DFT-r2SCAN predicts that a (100) slab of bismuth indium oxide BiInO3 (P-1) has a surface energy of 0.79 J m⁻². DFT-r2SCAN predicts that intermetallic Na2ZnSn (310) (Cmcm) has a surface energy of 0.45 J m⁻². DFT-r2SCAN gives a (11-21) slab of zirconium osmium silicide ZrOsSi (P-62m) a surface energy of 2.13 J m⁻². DFT-r2SCAN predicts that LiN3Si2 (010) (Cc) has a surface energy of 1.99 J m⁻². DFT-r2SCAN predicts that the (310) surface of Cs3Au3Bi2 (Cmcm) has a surface energy of 0.19 J m⁻². r2SCAN+rVV10 predicts that needle-like HfSe3Sr (101) has a surface energy of 0.47 J m⁻². r2SCAN+U gives a (0001) slab of aluminum chromium oxide Al3CrO6 (R-3) a surface energy of 1.67 J m⁻². DFT-r2SCAN predicts that a (10-1) slab of strontium rhodium oxide Sr2RhO5 (P21/c) (remark: perhaps lowered by a distortion) has a surface energy of 0.64 J m⁻².